| Compound | Case | Method | a-axis length [Å] | ⟨d<sub>NN</sub>⟩ (dopant site, 6-fold coordination) [Å] | Relative change in volume per atom [%] |
|---|---|---|---|---|---|
| cubic Laves phase SrIr<sub>2</sub> | Au<sub>Ir</sub> center, site fraction 1/16 | DFT (PBE) | 7.779 | 2.843 | 1.064 |